Simulation summary

DFT (r2SCAN) run on tetragonal Ag5Cu3 (space group I4mm), -3% strain along the [100] axis, no transverse cell relaxation finished: mean nearest-neighbor separation = 2.632 Å, distance from silver to the closest atom in its first coordination shell = 2.570 Å, longest Ag–X distance (X = first-shell neighbor) = 2.928 Å
DFT (PBEsol) run on rhombohedral CuIr2LiO6 (space group R3), cell parameters taken from LiIr2AgO6 finished: mean nearest-neighbor separation = 1.950 Å, mean distance d_avg of the 3 nearest atoms from the Cu site = 1.932 Å